Calculated properties

Calculations on a surface Ir atom (bonded to 9 Ir, and to C of the adsorbate; 1.2 Å below the adsorbate-free surface's top heavy atom) beside intact adsorbed HCHO on Ir(111), with a quarter layer of O in fcc hollows (2×2) (coverage 0.98 per nm²) with r²SCAN ΔSCF on r²SCAN+rVV10 geometries (remark: at best metastable, as a reacted form is lower) yield a core-level Ir 4f7/2 binding energy (from the Fermi level, calibrated to one measured line) of 60.31 eV, a core-level Ir 4f7/2 binding-energy shift (relative to the substrate's own line) of -0.49 eV, an initial-state part of the Ir 4f7/2 shift (relative to the substrate's own line) of -0.67 eV and a final-state (screening) part of the Ir 4f7/2 shift (relative to the substrate's own line) of 0.18 eV.